| Formula | Symmetry | System | Functional | Remark | Isotropic ⁶⁹Ga hyperfine coupling a [MHz] | Axial ⁶⁹Ga hyperfine coupling b (A∥ = a + 2b) [MHz] |
|---|---|---|---|---|---|---|
| InGaZnO4 | P2/m | N on O's site next to Si on Ga's site, Ga and Zn ordered in rows, charge +1, spin 1/2, on the O site with 2 Ga and 2 Zn at a mean 2.03 Å, about C1 symmetry, nucleus: Ga with 4 O at 1.86 to 2.15 Å and 1 N at 1.99 Å, 1.99 Å from the atom with the most spin | DFT-HSE06 | the isotropic part lacks core polarization | -101 | -1.58 |